Crystal  System  Functional  Remark  Result
bare Mo(110)  F atom (bonded to 3 Mo of the surface; one of 3 alike) of reacted NF3 (split into N (on Mo) and 3 × F (on Mo)), coverage 0.89 per nm²  PBEsol ΔSCF on r2SCAN+rVV10 geometries  its lab check passed, but had no case like this; other products may be lower  BE(F 1s) relative to the Fermi edge with single-line experimental calibration 684.80 eV
H-covered Ge(111)  reaction SiHCl3(g) + H* → SiHCl2* + HCl(g) (exchange with a surface group; the two bonds swap partners) at a surface Ge atom, 1.25 nm² cell  RPBE//r2SCAN+rVV10  not checked against measurements  ΔE_ads before reaction (negative if bound) 0.20 eV; E(separated products) − E(separated reactants) 0.80 eV; E_rxn with the gaseous product still adsorbed, relative to the separated reactants 0.86 eV; desorption energy E_des (gaseous product) -0.06 eV
SO2 adsorbed on bare monoclinic ZrO2(-111)  coverage 0.75 per nm², intact  RPBE-D3//r2SCAN+rVV10  not checked against measurements  electronic adsorption energy ΔE_ads, exothermic negative -1.46 eV
substitutional Sn impurity at a lattice site 1.8 Å beneath the (100) surface of Rh  -  BEEF-vdW on rescaled rev-vdW-DF2 geometries  the same calculation in rev-vdW-DF2 missed its lab check on pure metals  ΔE_sub for host + α-Sn(s) → Sn-substituted host + Rh(s) -0.72 eV; E_seg (vs. equivalent site 3.7 Å deep, negative when this site is preferred) -0.16 eV
polar o-phase of Hf0.5Zr0.5O2 (Pca2₁)  clamped to the polar phase's (111) plane at -1% biaxial strain, in its own lowest orientation, one quasi-random Hf16Zr16O64 cell  r2SCAN+rVV10  not checked against measurements  shortest axis of the pseudocubic unit cell 5.023 Å; intermediate pseudocubic lattice parameter 5.047 Å; longest cell edge in the pseudocubic setting 5.225 Å
amorphous InGaZnO4 of low density (5.53 g/cm³)  In atom (bonded to 5 O; 2.48 Å from the defect) at an O vacancy (charge +2; the missing O was bonded to 1 In, 1 Ga and 1 Zn; nearest metals Zn at 2.4 Å, In at 2.5 Å, Ga at 2.7 Å, Zn at 3.0 Å and In at 3.2 Å)  HSE06 on r2SCAN geometries  such values missed their lab check, which had only other elements; a learned potential made the glass  QCC C_Q for In-115 -317 MHz
the gas-phase reaction Si(CH3)3(NHSi(CH3)3) + cyclo[CH2SiH2CH2SiH2] → Si(CH3)3(CH2SiH2CH2SiH2NHSi(CH3)3)  second reactant: a molecular model of a carbosilane ring of two Si; surface modeled: a low-k organosilicate  PBE0-D3(BJ)//ωB97X-D3(BJ)  not checked against measurements  activation enthalpy ΔH‡ at 298 K for the singlet pathway from isolated reactants 151.6 kJ mol⁻¹
splitting of the silicon–hydrogen bond of SiH(GeH3)F–H (a cluster mimicking SiGe) by HF dissolved in water  3 further explicit waters, etchant at 1 mol/L, associative path  LC-ωPBE-D3(BJ)/SMD//B3LYP-D4  this method missed its lab check; the change with temperature is unreliable  log10(k_Eyring/s⁻¹) per bond at 80 °C with 1 mol/L etchant 1.8
β-Si3N4(0001) termination carrying 6.0 NH2 + 6.0 NH per nm²  C atom (bonded to O and 2 C) of intact adsorbed hexafluoroacetylacetone (enol), coverage 0.67 per nm²  PBEsol ΔSCF on r2SCAN+rVV10 geometries  not checked against measurements; at best metastable, as a reacted form is lower  change in carbon 1s binding energy from that of carbon bonded to O and 2 C in gaseous hexafluoroacetylacetone at heavy-atom distances of 1.23, 1.43 and 1.54 Å -4.22 eV
oxygen interstitial defect in amorphous In-Ga-Zn oxide of metal composition In:Ga:Zn = 5:1:6  at a site where it rests at charge 0 as a peroxide ion, with O bonded to In at 2.20 Å, In at 2.28 Å, In at 2.55 Å, and O bonded to In at 2.23 Å, In at 2.28 Å, Zn at 2.40 Å, Fermi level at the conduction band minimum, against ½O2  HISS  a learned potential made the glass; not checked against measurements, and a related check on crystals missed; a single hole may be bound too weakly; one site in one model  charged-state formation energy (q = -1) 0.40 eV
gas-phase reaction Al(N(CH3)2)F2 → Al(CH3N)F2 + CH3  -  a collision-limit estimate on ωB97M-V//PBE0-D3(BJ) with Lindemann falloff  not checked against measurements  upper bound on the rate constant as log10(k/s⁻¹), 300 °C, 100 Pa N2 -14.2
gas-phase reaction Cu(dmap)2 → Cu(dmap) + dmap  dmap: 1-dimethylamino-2-propoxide  ωB97M(2)//PBE0-D3(BJ)  not checked against measurements  reaction enthalpy at 298 K 349.2 kJ mol⁻¹
SiCl3I adsorbed on the Si-terminated NbSi2(10-12) surface  -  rev-vdW-DF2  -  minimum adsorbate–surface I–Nb distance 3.03 Å; largest Cl-Si bond length inside the adsorbate 2.05 Å; intra-adsorbate Si–I bond length 2.54 Å
ferroelectric lithium metaniobate  sodium atom occupying a lithium lattice site (Na_Li)  DD-RSH-CAM  this charge state isn't settled  nearest-neighbour Na–O distance, charge state +4 2.07 Å; displacement of Na from the lattice site in charge state +4 0.31 Å; nearest-neighbour Na–O distance, charge state 0 2.19 Å; displacement of Na from the lattice site in charge state 0 0.13 Å; nearest-neighbour Na–O distance, charge state -1 2.18 Å; displacement of Na from the lattice site in charge state -1 0.17 Å
AlN(0001), with OH on three in four of the top Al atoms and H2O on the rest  etch step *Al + *OH + HBr(g) → *Al-Br + H2O(g) (HBr turning OH into H2O), 1.00 nm² cell  rev-vdW-DF2//r2SCAN+rVV10  not checked against measurements; a higher saddle may lie on the way; other bonds change too; the polar slab has an unscreened field; the saddle covers only a later part of the step; the saddle may be that of another motion; the surface is metastable, as it has a lower form  energy barrier measured from the path's initial state 0.33 eV; transition-state energy relative to the separated reactants -0.44 eV; effective barrier (largest energy rise from an earlier to a later state along the pathway, including desorption) 0.52 eV
a-SiO2 with a surface OH coverage of 4.1 per nm²  reaction Mo(CO)6 → Mo(CO)5* + CO at a full inhibitor layer of methanesulfonic acid (bound by MeSO3H + OH* → CH3SO3* + H2O; 3.4 per nm²), 1.45 nm² cell, gas at 10 Pa  transition-state theory on HSE06-D3(BJ)//r2SCAN+rVV10  not checked against measurements; one patch of a glass that a learned potential made; the slab has a lower form; with estimated vibrations  log10 of the rate constant from the adsorbed state in s⁻¹ at 250 °C -7.4